TM gives monoclinic Ca2GaGeAs(010) surface (P2_1/m, monoclinic) (thickness t = 8.3 Å) an electron affinity χ of 3.61 eV.

BEEF-vdW gives a molybdenum-for-silver substitution (Mo_Ag) in wurtz-stannite Ag2CdGeS4 (1/8 substitution) (remark: doubtful: it includes the strain energy of another functional's geometry) a ΔE_sub of 2.00 eV.